r²SCAN+U run on Co2(SO4)3 (space group R-3c) finished: cobalt electric field gradient (Vzz) = -20.3 ×10²¹ V/m², EFG asymmetry parameter η at the Co site = 0.00, Co quadrupolar coupling magnitude = 206 MHz, highest nuclear quadrupole resonance frequency of cobalt = 44.1 MHz, sulfur electric field gradient (Vzz) = 1.39 ×10²¹ V/m², EFG asymmetry parameter η at the S site = 0.16
r2SCAN run on NbCoNi (space group Cmcm) finished: niobium electric field gradient (Vzz) = 1.01 ×10²¹ V/m², EFG asymmetry parameter η at the Nb site = 0.79, Nb quadrupolar coupling magnitude = 7.82 MHz, highest nuclear quadrupole resonance frequency of niobium = 1.23 MHz, cobalt electric field gradient (Vzz) = -0.94 ×10²¹ V/m², EFG asymmetry parameter η at the Co site = 0.41
r2SCAN run on AgBiCdF6 (space group No. 174) finished: cadmium electric field gradient (Vzz) = -4.72 ×10²¹ V/m², EFG asymmetry parameter η at the Cd site = 0.00
r²SCAN+rVV10 run on Tl3La3ZrS8 (space group R-3m) finished: thallium electric field gradient (Vzz) = -7.36 ×10²¹ V/m², EFG asymmetry parameter η at the Tl site = 0.23, lanthanum electric field gradient (Vzz) = 8.40 ×10²¹ V/m², EFG asymmetry parameter η at the La site = 0.14, La quadrupolar coupling magnitude = 41.8 MHz, highest nuclear quadrupole resonance frequency of lanthanum = 8.95 MHz
r2SCAN run on InS8Ti4 (space group No. 166) finished: indium electric field gradient (Vzz) = -4.28 ×10²¹ V/m², EFG asymmetry parameter η at the In site = 0.00, In quadrupolar coupling magnitude = 79.9 MHz, highest nuclear quadrupole resonance frequency of indium = 13.3 MHz
r2SCAN run on F6HfNaTl (space group No. 163) finished: hafnium electric field gradient (Vzz) = 5.30 ×10²¹ V/m², EFG asymmetry parameter η at the Hf site = 0.00, Hf quadrupolar coupling magnitude = 432 MHz, highest nuclear quadrupole resonance frequency of hafnium = 92.5 MHz, fluorine electric field gradient (Vzz) = 2.84 ×10²¹ V/m², EFG asymmetry parameter η at the F site = 0.22
r2SCAN run on Ni2PSr (space group No. 166) finished: strontium electric field gradient (Vzz) = -8.82 ×10²¹ V/m², EFG asymmetry parameter η at the Sr site = 0.00, Sr quadrupolar coupling magnitude = 65.1 MHz, highest nuclear quadrupole resonance frequency of strontium = 10.8 MHz, nickel electric field gradient (Vzz) = 4.51 ×10²¹ V/m², EFG asymmetry parameter η at the Ni site = 0.00
r2SCAN run on N6Sc5Y (space group No. 12) finished: yttrium electric field gradient (Vzz) = 0.42 ×10²¹ V/m², EFG asymmetry parameter η at the Y site = 0.11
r2SCAN run on O12Os3Rb2U (space group No. 5) finished: rubidium electric field gradient (Vzz) = -1.21 ×10²¹ V/m², EFG asymmetry parameter η at the Rb site = 0.69, Rb quadrupolar coupling magnitude = 3.90 MHz, highest nuclear quadrupole resonance frequency of rubidium = 2.10 MHz
r2SCAN run on Ba4Sr5Zn2 (space group No. 10) finished: zinc electric field gradient (Vzz) = -3.49 ×10²¹ V/m², EFG asymmetry parameter η at the Zn site = 0.03, Zn quadrupolar coupling magnitude = 10.3 MHz, highest nuclear quadrupole resonance frequency of zinc = 3.09 MHz
r2SCAN run on CaNbO6V (space group No. 163) finished: oxygen electric field gradient (Vzz) = 1.82 ×10²¹ V/m², EFG asymmetry parameter η at the O site = 0.84, O quadrupolar coupling magnitude = 1.13 MHz, highest nuclear quadrupole resonance frequency of oxygen = 0.306 MHz
r2SCAN run on Al6LaPt4 (space group No. 187) finished: lanthanum electric field gradient (Vzz) = -10.4 ×10²¹ V/m², EFG asymmetry parameter η at the La site = 0.00, La quadrupolar coupling magnitude = 52.0 MHz, highest nuclear quadrupole resonance frequency of lanthanum = 11.1 MHz